DFT results

Q: What does rev-vdW-DF2 on r²SCAN+rVV10 geometries give for the reaction Si-CH3 + HCl → Si-Cl + CH4 of one molecule with one Si-CH3 bond in organosilicate glass (SiCOH) with two methyl groups to three Si (modelled as Si27C18O45H54) (at one 1.84 Å bond picked as typical, with the attacked Si bonded to 3 O and 1 C, and the leaving C to 3 H and 1 Si at angles of 111°, 111° and 111° to the bond) (remark: not checked against measurements; the glass is a bond-switching model)?
A: The energy of the unreacted molecule adjacent to the bond vs. the isolated molecule and guest-free glass is -0.17 eV.

Q: What does rev-vdW-DF2 on r²SCAN+rVV10 geometries give for the reaction Si-H + CH3OH → Si-OCH3 + H2 of one molecule with one Si-H bond in hydrogenated amorphous silicon nitride (SiN:H) with 20% H (modelled as Si44N62H26) (at one 1.48 Å bond picked for a low transition state, with the attacked Si bonded to 1 H and 3 N, and the leaving H to 1 Si) (remark: not checked against measurements; the glass is a bond-switching model)?
A: The energy of the unreacted molecule adjacent to the bond vs. the isolated molecule and guest-free glass is -0.85 eV.